Simulation summary

## Sc5Mg2 in I4/mmm
r2SCAN results
elastic constant C11: 105 GPa
elastic constant C12: 8.6 GPa
elastic constant C13: 40.6 GPa
elastic constant C33: 70.8 GPa
elastic constant C44: 56.4 GPa
elastic constant C66: 21.6 GPa